Formula  System  Theory  Remark  Result
gaseous GeH(GeH3)  name: (germyl)hydridogermanium  r2SCAN-D4//ωB97X-D3(BJ)  this method's mean absolute error is over its lab check's limit  vertical ionization energy 8.67 eV
gaseous FeCl  name: iron monochloride  CCSD(T)//ωB97X-D3(BJ)  not checked against measurements; a ground state's spin is unsure  vertical ionization energy 8.16 eV; IE_ad 8.01 eV; EA_vert 1.60 eV; adiabatic electron affinity 1.64 eV
gaseous CuS  name: copper monosulfide  r2SCAN-D4//ωB97X-D3(BJ)  not checked against measurements  vertical ionization energy 8.58 eV; IE_ad 8.62 eV; EA_vert 2.01 eV; adiabatic electron affinity 2.04 eV; vertical electron detachment energy of the anion 2.01 eV
gaseous SiH2(NHMe2)  name: (dimethylamine)dihydridosilicon  ωB97M-V//ωB97X-D3(BJ)  not checked against measurements  vertical ionization energy 7.39 eV; IE_ad 6.80 eV
gaseous Ta(NtBu)Cl3  name: (tert-butylimido)trichlorotantalum  r2SCAN-D4//ωB97X-D3(BJ)  not checked against measurements  vertical ionization energy 9.22 eV; IE_ad 8.77 eV; EA_vert 0.66 eV; adiabatic electron affinity 1.06 eV; vertical electron detachment energy of the anion 1.65 eV
gaseous SnH3(SiH3)  name: trihydrido(silyl)tin  PBE0-D3(BJ)//ωB97X-D3(BJ)  not checked against measurements  vertical ionization energy 10.01 eV; IE_ad 9.01 eV
gaseous SiH4  name: silane  B2GP-PLYP-D3(BJ)//ωB97X-D3(BJ)  -  vertical ionization energy 12.68 eV
gaseous Ru(CO)(N2)  name: carbonyl(dinitrogen)ruthenium  B2GP-PLYP-D3(BJ)//ωB97X-D3(BJ)  not checked against measurements  vertical ionization energy 7.68 eV; IE_ad 7.57 eV; EA_vert 1.37 eV; adiabatic electron affinity 1.60 eV; vertical electron detachment energy of the anion 1.60 eV
gaseous Ge(OEt)4  name: tetraethoxygermane  PBE0-D3(BJ)//ωB97X-D3(BJ)  not checked against measurements  vertical ionization energy 9.42 eV; IE_ad 8.93 eV
gaseous WCl2Br  name: bromodichlorotungsten  ωB97M-V//ωB97X-D3(BJ)  not checked against measurements  vertical ionization energy 8.44 eV; EA_vert 1.53 eV; adiabatic electron affinity 1.94 eV; vertical electron detachment energy of the anion 2.63 eV
gaseous Cu(NEtMe)  name: (ethylmethylamido)copper  PBE0-D3(BJ)//ωB97X-D3(BJ)  not checked against measurements  vertical ionization energy 6.81 eV; IE_ad 6.55 eV; EA_vert 0.77 eV; adiabatic electron affinity 0.86 eV; vertical electron detachment energy of the anion 0.96 eV
gaseous CHCl  name: chloromethylene  B2GP-PLYP-D3(BJ)//ωB97X-D3(BJ)  a ground state's spin is unsure  vertical ionization energy 9.63 eV; IE_ad 9.00 eV; adiabatic electron affinity 1.24 eV
gaseous ZnMeBr  name: bromo(methyl)zinc  r2SCAN-D4//ωB97X-D3(BJ)  this method's mean absolute error is over its lab check's limit  vertical ionization energy 10.18 eV
gaseous SiH(OMe)  name: hydrido(methoxo)silicon  r2SCAN-D4//ωB97X-D3(BJ)  not checked against measurements  vertical ionization energy 8.73 eV; IE_ad 8.17 eV; EA_vert 0.41 eV; adiabatic electron affinity 0.60 eV; vertical electron detachment energy of the anion 0.74 eV
gaseous SnCl3(OH)  name: trichloro(hydroxo)tin  r2SCAN-D4//ωB97X-D3(BJ)  not checked against measurements  vertical ionization energy 11.11 eV; IE_ad 10.76 eV; EA_vert 1.03 eV; adiabatic electron affinity 2.39 eV; vertical electron detachment energy of the anion 3.60 eV
gaseous GeH(NH2)  name: amidohydridogermanium  CCSD(T)//ωB97X-D3(BJ)  not checked against measurements  vertical ionization energy 9.14 eV; IE_ad 8.76 eV; adiabatic electron affinity 0.14 eV; vertical electron detachment energy of the anion 0.39 eV